Computed values

At the DFT (PBE) level, CsPbLuF6 (Pc, No. 7) shows a mass per unit volume of 5.40 g cm⁻³ and an atomisation energy per atom of 4.83 eV per atom.
At the DFT (PBE) level, Zr2V3N3 (C2) shows a shear modulus G of 110 GPa and a Young's modulus of elasticity of 285 GPa.
At the DFT (r2SCAN) level, Na2PtH6 (P-31m, No. 162) shows a formation enthalpy of -0.26 eV per atom.
According to DFT (PBE), CsHgBi (P3121, No. 152) has a calculated electronic band gap of 0.84 eV.